First-principles data

Formula, Case, Method, Remark, "Shortest H-Ni distance (adsorbate H, surface Ni) [Å]", "Shortest H-Al distance (adsorbate H, surface Al) [Å]"
atomic H adsorbed on Al/Ni-terminated NiAl(110) precovered with 2.4 acac per nm², "1.64 nm² cell, acac: acetylacetonate", rev-vdW-DF2, the layer rearranges into a lower form than its reference, 1.70, 2.00